DFT results

At the GGA-PBE level, hcp lutetium (remark: without LO-TO splitting) shows an ω_max(Γ) of 125 cm^-1.